Compound & Space group & Case & Method & Remark & Result & measured \\
\hline
orthorhombic Ga5P2As3(100) slab & #44 & film 3.9 angstroms in thickness & GGA-PBE & doubtful: it includes the strain energy of another functional's geometry & surface energy 0.52 J/m² & - \\
monoclinic InGaAl4N6 (indium gallium aluminum nitride) & #8 & - & GGA-PBEsol & - & volume 11.4 Å³ per atom & - \\
monoclinic Ga2PAs & #8 & neutral Cu at an interstitial site (Cu_i), 36-atom supercell under -0.75% (11-20) biaxial strain ({110} of the parent cubic lattice) & GGA-PBEsol & - & largest shift of a host atom 0.079 Å & - \\
SrHfCO & R3m & - & HSE06@PBE & - & calculated band gap 1.87 eV & - \\
L10 FePt(110) slab & #123 & film 11.4 angstroms in thickness & MACE-MPA-0 (machine-learned potential) & - & surface energy 2.05 J/m² & - \\
hexagonal MnCo intermetallic & #187 & - & PET-OMat-S (machine-learned potential) & - & volume 10.4 Å³ per atom & - \\
tetragonal Be3Ni intermetallic & #139 & neutral Ni vacancy (VNi), 36-site supercell & r²SCAN & - & density of states within about 0.4 eV of the Fermi level 0.243 states/eV per atom & - \\
tetragonal ZrO2 (zirconium oxide) & #137 & F-for-O substitution (FO), 1 in every 16 substituted & GGA-PBEsol & - & lattice constant a 3.607 Å; lattice constant c 5.141 Å; mean distance from the doped site to its 2 nearest neighbours 2.167 Å; change in volume per atom 0.436 % & - \\
monoclinic Ag4Pb2SiGeS8 & #5 & - & LDA & doubtful: it includes the strain energy of another functional's geometry & energy of mixing from Ag2PbGeS4 and Ag2PbSiS4 in the Aem2 structure -0.616 meV/atom & - \\
monoclinic Al3GaP4 (aluminum gallium phosphide) & #8 & (010) facet, film 3.9 angstroms in thickness & GGA-PBEsol & - & mean distance to the nearest neighbour 2.295 Å; distance between the film's outermost nuclei 2.356 Å; shortest distance between two atoms 2.283 Å & - \\
tetragonal KIn4 intermetallic & #139 & (100) facet, film 9.9 angstroms in thickness & r2SCAN+D3(BJ) & doubtful: it includes the strain energy of another functional's geometry & surface energy 0.59 J/m² & - \\
MoFeCuMg & P4mm & (110) surface, 5.6 Å film & GGA-PBEsol & - & density of states within about 0.2 eV of the Fermi level 1.099 states/eV per atom; spin polarisation near the Fermi level -23.45 %; largest spin moment on one atom 2.710 μB & - \\
tetragonal Li2Fe2CS & #99 & N-for-C substitution (NC), 1 in every 4 substituted & LAK & doubtful & density of states within about 0.4 eV of the Fermi level 0.333 states/eV per atom & - \\
rocksalt NaBr & #225 & - & TPSS & - & bulk modulus 18 GPa & bulk modulus 20.31 GPa (NaCl structure, Murnaghan fit to 45 kbar, piston displacement compression) \\
AlSb & F-43m & (110) surface, 10.9 Å film & PBEsol+D3 & - & surface energy 0.77 J/m² & - \\
orthorhombic Cu2In2HfSnO8 & #44 & - & GGA-PBEsol & doubtful: the cell and its end members may not have kept one structure & energy of mixing from CuInSnO4 and CuInHfO4 in the Imma structure 59.44 meV/atom & - \\
monoclinic Li2SiGeO5 & #9 & - & LDA & - & formation energy -2.56 eV per atom & - \\
monoclinic In4BrClI2 & #8 & - & PET-OMat-S (machine-learned potential) & - & bulk modulus 11 GPa & - \\
AlInP6O18 & P1 & - & MACE-MPA-0 (machine-learned potential) & - & formation energy -2.39 eV per atom & - \\
TiGeAs2O & P21 & - & MACE-MPA-0 (machine-learned potential) & doubtful: it relaxed to a cell whose proportions differ from the given one's by over 8% & bulk modulus 21 GPa & - \\
Ir4ZnAlB4 & C2/m & (110) surface, 11.3 Å film & r²SCAN & - & calculated band gap 0.00 eV & - \\
hexagonal diamond Si & P63/mmc & (0001) surface, 15.9 Å film, hydrogen-capped & GGA-PBE & - & ionization energy 4.53 eV & - \\
monoclinic Y2Sc3InN6 (yttrium scandium indium nitride) & #8 & neutral Y vacancy (VY) (site 1 of 2), 24-site supercell & WC & doubtful & net spin moment of the cell 0.208 μB; largest spin moment on one atom 0.058 μB & - \\
VMn7CN & P4/mmm & - & r²SCAN & doubtful & density of states within about 0.4 eV of the Fermi level 0.816 states/eV per atom; spin polarisation near the Fermi level 10.56 %; largest spin moment on one atom 3.321 μB & - \\
trigonal Mo3CrN4 (molybdenum chromium nitride) & #164 & neutral native N interstitial (N_i), 32-site supercell & r²SCAN & - & density of states within about 0.4 eV of the Fermi level 0.391 states/eV per atom; spin polarisation near the Fermi level 4.52 %; net spin moment of the cell 6.13 μB; largest spin moment on one atom 2.272 μB & - \\
monoclinic Si2GeN4 & #11 & neutral O at an interstitial site (O_i), 28-site supercell & GGA-PBEsol & - & largest shift of a host atom 0.163 Å & - \\
beta-GaSe & P63/mmc & sheet, 2 layers & PBE+D3(BJ) & - & mean distance to the nearest neighbour 2.468 Å; height between the outermost atoms 12.83 Å; mean spacing of the layers 8.003 Å & - \\
TaNbN2 & Pmm2 & neutral Nb-on-Ta antisite, 32-atom cell & AM05 & - & density of states within about 0.4 eV of the Fermi level 0.096 states/eV per atom & - \\
CdMnS2 & R3m & neutral Cd vacancy, 28-atom cell & GGA-PBEsol & - & net spin moment of the cell 33 μB; largest spin moment on one atom 3.948 μB & - \\
zincblende SiGe(110) slab & #216 & d_slab = 21.8 Å, hydrogen termination & GGA-PBE & - & surface energy relative to the bulk and H2 molecules 0.273 J/m² & - \\
zeta′-Ag2Ga(10-10) slab & - & film 20.3 angstroms in thickness & GGA-PBE & - & surface energy 0.76 J/m² & - \\
delta′-Ti2N(001) slab & - & film 8.8 angstroms in thickness & GGA-PBE & - & surface energy 1.93 J/m² & - \\